compound	space group	theory	remark	result
CrGe2	I4/mmm	r2SCAN	-	K0 61 GPa
ZrPtGe(001) grown on KLuS2(0001)	-	r2SCAN+rVV10	-	minimum atom–atom distance between film and substrate 3.52 Å; interfacial dipole energy 2.91 eV
Ca(OH)2 on PtSe2	-	r2SCAN+rVV10	-	interfacial binding energy (Eb) 12.6 meV Å⁻²; separation between the two sheets 2.38 Å; interface dipole potential step -0.245 eV
P63/mmc Re(10-10) on P-4m2 InGaP2(001) [zincblende (100)]	-	r2SCAN+rVV10 with HSE06 band edges	this method failed a lab check: a barrier's change between two metals on one substrate	n-type Schottky barrier 0.754 eV; p-type Schottky barrier 1.03 eV